| Crystal | Symmetry | Case | Method | Remark | ΔE_f [eV] |
|---|---|---|---|---|---|
| LaZn₂Al₂ | I4/mmm | neutral aluminum-site vacancy (VAl), relative to the pure elements, supercell of 25 atoms | r2SCAN | doubtful: it includes the strain energy of another functional's geometry | 1.90 |
| S | P212121 | neutral S vacancy (site 2 of 4), 32-atom cell, from the pure elements | LDA | doubtful: it includes the strain energy of another functional's geometry | 0.44 |
| TaNbCo₅Ni | P4/mmm | neutral cobalt-site vacancy (VCo) (next to 8 Co and 4 Nb), relative to the pure elements, supercell of 32 atoms | MACE-MPA-0 (machine-learned potential) | - | 2.06 |
| CaAu₂ | Imma | neutral oxygen interstitial (Oᵢ), 24-atom cell, Ca-rich growth conditions | PBEsol | - | -2.40 |